Computed values

Calculations on a (010)-oriented surface of Ga2Au4Na (P2_1/c) with r2SCAN+rVV10 yield a workfunction of 3.88 eV. With r2SCAN, we obtain for a (210)-oriented surface of RuY2B6 (Pbam) a workfunction of 3.42 eV. Calculations on a (10-13)-oriented surface of Tc3Mo2Nb (P-3m1) with r2SCAN+rVV10 yield a workfunction of 4.40 eV. With PBEsol, we obtain for a (10-11)-oriented surface of CuBaGe (P6_3/mmc) a workfunction of 2.98 eV.